When TaK3Po2Se2 (Fmm2, no. 42) is calculated with r²SCAN+rVV10, the b-axis hole effective mass is 0.43 m0, the hole mass parallel to the c-axis is 0.63 m0 and the mh* (∥ a) is 3.2 m0.

We ran r²SCAN+U on Ca2MnV2O8·2H2O (P-1, no. 2) and found that its m*h (8° off [1−10]) is 2.5 m0, its m*h (15° off [110]) is 7.3 m0 and its mh at 11° to [001] is 22 m0.